[perturbation theory (r2SCAN)] CdSb2 (space group I4122), temperature: 300, bands: hse06, carriers: holes, doping: 19: ion-clamped dielectric constant passed to AMSET = 18.4
[perturbation theory (r2SCAN)] GeSnTe2 (space group Cm), temperature: 900, bands: hse06, carriers: electrons, doping: 19: ion-clamped dielectric constant passed to AMSET = 31.8
[perturbation theory (r2SCAN)] Ag2O3Pd (space group Cm), temperature: 900, bands: hse06, carriers: electrons, doping: 19: ion-clamped dielectric constant passed to AMSET = 12.7
[perturbation theory (r2SCAN)] CsNa2Sb3Sn3 (space group P3m1), temperature: 600, bands: hse06, carriers: electrons, doping: 19: ion-clamped dielectric constant passed to AMSET = 11.2
[perturbation theory (r2SCAN)] rhombohedral Bi2Te3 (space group R-3m), temperature: 300, bands: hse06, carriers: holes, doping: 19: ion-clamped dielectric constant passed to AMSET = 24.0
[perturbation theory (r2SCAN)] Cd2O8Sn3 (space group C2/m), temperature: 900, bands: hse06, carriers: electrons, doping: 19: ion-clamped dielectric constant passed to AMSET = 4.0
[perturbation theory (r2SCAN)] As2Cl2Zn (space group R-3m), temperature: 900, bands: hse06, carriers: electrons, doping: 19: ion-clamped dielectric constant passed to AMSET = 5.9
[perturbation theory (r2SCAN)] As2SeTe2 (space group R-3m), temperature: 900, bands: hse06, carriers: electrons, doping: 19: ion-clamped dielectric constant passed to AMSET = 33.9